Calculated properties

sublimation Ga2(mmp)2(Me)4(s) → Ga2(mmp)2(Me)4(g), P21/c molecular solid, 2 f.u. in each primitive cell, hypothetical packing borrowed from the analogous indium compound | rev-vdW-DF2 (remark: this method missed its lab check on differences between like compounds; probably too high, as the crystal has no thermal expansion or disorder) | Δ_subS at 298 K and 1 bar: 244 J/(mol K)